Simulation summary

Mg5CdO6 (C2/m), N on O's site, site 4i at 0.24 0 0.77 / HSE06 / (+/0) level relative to the valence band maximum 0.75 eV / (+/0) level's depth below the conduction band minimum 3.81 eV / (0/-) level relative to the valence band maximum 1.74 eV / (0/-) level's depth below the conduction band minimum 2.82 eV
K4GeSe4 (P-43n), Cr on Ge's site, site 2a at 0 0 0 / HSE06 / (+/0) level relative to the valence band maximum 0.14 eV / (+/0) level's depth below the conduction band minimum 3.09 eV / (0/-) level relative to the valence band maximum 2.21 eV / (0/-) level's depth below the conduction band minimum 1.02 eV
half-Heusler ScPtSb, tellurium substitutional on antimony / HSE06 (remark: further charges may be stable) / (+/0) level relative to the valence band maximum 0.90 eV / (+/0) level's depth below the conduction band minimum 0.04 eV
PdGeS3 (C2/m), hydrogen in an interstitial position / r2SCAN+rVV10 with HSE06 band edges / (+/-) level relative to the valence band maximum 1.89 eV / (+/-) level's depth below the conduction band minimum 0.34 eV
orthorhombic barium orthosilicate, arsenic substitutional on silicon / HSE06 / (+/-) level relative to the valence band maximum 4.12 eV / (+/-) level's depth below the conduction band minimum 2.31 eV / (-/3-) level relative to the valence band maximum 5.39 eV / (-/3-) level's depth below the conduction band minimum 1.03 eV
Sm(SeO3)Cl (Pnma), hydrogen in an interstitial position / HSE06 (remark: 4f levels left out) / (+/0) level relative to the valence band maximum 3.53 eV / (+/0) level's depth below the conduction band minimum 2.51 eV / (0/-) level relative to the valence band maximum 3.90 eV / (0/-) level's depth below the conduction band minimum 2.14 eV
CdZnS2 (Pmc21), S vacancy, site 2a at 0 0.18 0.39 / HSE06 (remark: further charges may be stable) / (2+/0) level relative to the valence band maximum 1.36 eV / (2+/0) level's depth below the conduction band minimum 1.25 eV
defect chalcopyrite CdAl2Te4 (I-4), aluminum interstitial / HSE06 (remark: further charges may be stable) / (3+/2+) level relative to the valence band maximum 1.46 eV / (3+/2+) level's depth below the conduction band minimum 1.12 eV / (2+/+) level relative to the valence band maximum 1.49 eV / (2+/+) level's depth below the conduction band minimum 1.09 eV / (+/0) level relative to the valence band maximum 2.54 eV / (+/0) level's depth below the conduction band minimum 0.04 eV
Na4GeO4 (sodium orthogermanate) (P-1), ytterbium substitutional on sodium, site 2i at 0.26 0.24 0.01 / HSE06 (remark: further charges may be stable) / (2+/+) level relative to the valence band maximum 2.69 eV / (2+/+) level's depth below the conduction band minimum 1.97 eV
chalcopyrite copper aluminium diselenide, selenium monovacancy / HSE06 / (2+/0) level relative to the valence band maximum 0.52 eV / (2+/0) level's depth below the conduction band minimum 1.76 eV / (0/-) level relative to the valence band maximum 1.55 eV / (0/-) level's depth below the conduction band minimum 0.73 eV / (-/2-) level relative to the valence band maximum 2.13 eV / (-/2-) level's depth below the conduction band minimum 0.15 eV
YMoB4 (Pbam), hydrogen in an interstitial position / r2SCAN with HSE06 band edges / (+/0) level relative to the valence band maximum 0.52 eV / (+/0) level's depth below the conduction band minimum 0.01 eV
SrMg3SiN4 (I41/a), magnesium on the strontium site / DD-RSH-CAM / (0/-) level relative to the valence band maximum 3.91 eV / (0/-) level's depth below the conduction band minimum 0.50 eV / (-/2-) level relative to the valence band maximum 4.24 eV / (-/2-) level's depth below the conduction band minimum 0.17 eV
LaYZn2As2O2 (P4mm), zinc monovacancy / r2SCAN with HSE06 band edges (remark: further charges may be stable) / (0/2-) level relative to the valence band maximum 0.14 eV / (0/2-) level's depth below the conduction band minimum 1.43 eV
Pb2ZrTiO6 (PZT 50/50) (R3m), ruthenium in an interstitial position / DD-RSH-CAM (remark: further charges may be stable) / (+/0) level relative to the valence band maximum 3.11 eV / (+/0) level's depth below the conduction band minimum 1.24 eV
zircon-type scandium arsenate (I41/amd), arsenic on the scandium site / r2SCAN with HSE06 band edges (remark: further charges may be stable) / (2+/+) level relative to the valence band maximum 1.36 eV / (2+/+) level's depth below the conduction band minimum 4.64 eV / (+/0) level relative to the valence band maximum 1.51 eV / (+/0) level's depth below the conduction band minimum 4.50 eV
scheelite-type KTcO4 (I41/a), Mo on Tc's site / r2SCAN with HSE06 band edges (remark: further charges may be stable) / (0/-) level relative to the valence band maximum 2.76 eV / (0/-) level's depth below the conduction band minimum 2.01 eV